DFT results

* amorphous SiO2 with 4.1 OH per nm², carrying the product of O-H* + Ru(C6H6)(chd) → O-Ru(C6H6)(chd·H)*, reaction Ru(C6H6)(chd·H)* + H2 → RuH(C6H6)* + chd·H2, 1.45 nm² cell, gas at 10 Pa: transition-state theory on HSE06-D3(BJ)//r²SCAN+rVV10 (remark: not checked against measurements; a lower path may exist; one patch of a glass that a learned potential made; the precursor's own reaction is doubtful; the reference surface relaxed to a lower form; the slab has a lower form) log10 of the rate constant from the adsorbed state in s⁻¹ at 250 °C 1.7